First-principles data

Ba2Zn4Ga3Sn (P-4m2) by r2SCAN -> per-atom electron population of the occupied Ba(5p) states 6.0, occupied Ba 5p band centre relative to E$_F$ -13.40 eV, per-atom electron population of the occupied Zn(3d) states 10, occupied Zn 3d band centre relative to E$_F$ -7.33 eV, per-atom electron population of the occupied Ga(4s) states 1.6, occupied Ga 4s band centre relative to E$_F$ -5.93 eV